First-principles data

compound	symmetry	case	functional	remark	substitutional energy [eV]
Mn₂SnS₄	Cmmm, no. 65	P-on-S substitution (5-fold site), 1 out of 16	BLYP	doubtful: it includes the strain energy of another functional's geometry	1.8
Ca₂Pd₄SnGe₃	C222, no. 21	Al-on-Ge substitution (4-fold site), 1 out of 9	LDA	doubtful: it includes the strain energy of another functional's geometry	-0.5
D022 NbPd3	I4/mmm	Na substituting for Pd (site 1 of 2), 1 in 27	r²SCAN+SOC	-	2.1
CdZn5O6	Pm	Mn substituting for Zn (site 4 of 5), 1 in 10	HSE06	-	-0.6
M-type GdTaO4	C2/c	La substituting for Gd, 1 in 4	HSE06	doubtful: it includes the strain energy of another functional's geometry	0.0
Mn7Fe9	Pm-3m	Cr substituting for Fe (next to 8 Fe), 1 in 18	PBEsol	-	0.0
Ba2In2O5	Ima2	Ga substituting for In (6-fold site), 1 in 8	LDA	doubtful: it includes the strain energy of another functional's geometry	-0.4
Fe₃Co	C2/m, no. 12	Cu-on-Fe substitution (site 2 of 3), 1 out of 24	SevenNet-l3i5 (machine-learned potential)	doubtful: it relaxed to a cell whose proportions differ from the given one's by over 8%	0.3
Ba2TiO4	P21/c	Sr substituting for Ba (6-fold site), 1 in 8	optB88-vdW	doubtful: it includes the strain energy of another functional's geometry	0.1
LiHfPtAl	F4̄3m, no. 216	Ge-on-Al substitution, 1 out of 8	r²SCAN-L	doubtful: it includes the strain energy of another functional's geometry	1.5
TaRhSi	Pnma, no. 62	vanadium-on-Ta substitution, 1 out of 8	MACE-MPA-0 (machine-learned potential)	-	0.5
TaNbCo₅Ni	P4/mmm, no. 123	Cu-on-Co substitution (next to 8 Co and 4 Nb), 1 out of 20	BEEF-vdW	doubtful: it includes the strain energy of another functional's geometry	0.1
InGa₃N₂As₂	R3m, no. 160	C-on-N substitution (next to 3 Ga and 1 In), 1 out of 8	BLYP	doubtful: it includes the strain energy of another functional's geometry	0.7
ZrTi₂N₃	P3̄m1, no. 164	Bi-on-Zr substitution, 1 out of 8	PET-OMat-S (machine-learned potential)	-	7.5
Zn₂SSe	Pmc2₁, no. 26	Cu-on-Zn substitution (site 3 of 4), 1 out of 16	r²SCAN+SOC	-	1.7
wurtz-stannite Ag₂CdSnS₄	-	Li-on-Ag substitution, 1 out of 8	r2SCAN	-	-2.2
WRh₃	P6₃/mmc, no. 194	Pd-on-W substitution, 1 out of 6	PBEsol	-	1.5
Ta₃CN₂	P6̄m2, no. 187	O-on-N substitution (site 1 of 2), 1 out of 16	r2SCAN	-	-1.6
LuScTa₂O₈	P2, no. 3	Mo-on-Ta substitution (site 2 of 2), 1 out of 4	PBEsol	-	3.9
AgCu2TiS4	I-42m	Sb substituting for S, 1 in 16	PET-OMat-S (machine-learned potential)	-	1.5
FeNi₄	R3̄m, no. 166	Co-on-Ni substitution (next to 3 Fe and 9 Ni), 1 out of 28	r2SCAN	-	0.0
CdHg₃Te₄	P4̄m2, no. 115	Au-on-Hg substitution (site 2 of 2), 1 out of 12	PBEsol	-	0.6
In₄Ga₃P₇	R3m, no. 160	As-on-P substitution (site 7 of 7), 1 out of 21	r2SCAN	-	0.1
FePdNi₂N	P4/mmm, no. 123	C-on-N substitution, 1 out of 6	r2SCAN	doubtful: it includes the strain energy of another functional's geometry	1.0
pyrite-type PtN₂	-	Br-on-Pt substitution, 1 out of 8	PET-OMat-S (machine-learned potential)	-	5.2
La₂ZnO₄	P1̄, no. 2	S-on-O substitution (site 4 of 4), 1 out of 16	r2SCAN	-	1.7
GaAlPSb	Pm, no. 6	Sn-on-Al substitution (site 1 of 3), 1 out of 12	MACE-MPA-0 (machine-learned potential)	-	0.8
CuAl2-type Ta₂Ni	-	In-on-Ta substitution, 1 out of 16	PET-MAD-S 1.6 (machine-learned potential)	-	0.8
TaMoAs₂	P3̄m1, no. 164	Nb-on-Mo substitution, 1 out of 9	HSE06	-	-1.2
LiSc₂NbN₄	Fmm2, no. 42	P-on-N substitution (next to 1 Li, 1 Nb and 4 Sc), 1 out of 16	r²SCAN+D3(BJ)	-	3.8
ScTlGeBr6	P312	Pb substituting for Tl, 1 in 6	r2SCAN	-	1.7
Ta₂AlC MAX phase	P6₃/mmc, no. 194	Cd-on-Al substitution, 1 out of 8	r2SCAN	doubtful: it includes the strain energy of another functional's geometry	1.1